[HSE06@PBE] rhombohedral calcium nitride fluoride (Ca2NF) (R-3m), (11-20) face, 7.1 Å film: VBM depth below vacuum = 3.59 eV
[DFT-PBEsol] orthorhombic GeMoSi3W(010) slab (Amm2), 4.6 Å film: density of states within about 0.2 eV of the Fermi energy = 0.671 states/eV per atom
[DFT-PBE] aluminum antimonide (AlSb), (110) face, 8.8 Å film: EA = 4.08 eV [experiment: electron affinity 3.65 eV (single crystal, (110) face, photoelectric threshold minus gap)]
[EAM (force field)] monoclinic AgCu2Ni (P21/m) (remark: without LO-TO splitting): ω_max(Γ) = 253 cm^-1
[WC] Ti3CoPd2Ge3 (Amm2): density of states within about 0.2 eV of the Fermi energy = 0.771 states/eV per atom
[WC] tetragonal potassium tetrachloroplatinate(II) (K2PtCl4) (P4/mmm), neutral Pt vacancy, 28-atom cell: total magnetic moment per cell = 2 Bohr magnetons, largest atomic spin magnetic moment = 0.330 Bohr magnetons
[DFT-HSE06] 4H-silicon carbide(10-10) slab, 8.0 Å film, hydrogen-capped: VBM depth below vacuum = 5.65 eV
[MS2] aluminum nitride (AlN), (10-10) face, 13.6 Å film: EA = 2.81 eV [experiment: AlN (wurtzite, P63mc): electron affinity 1.9 eV (298 K)]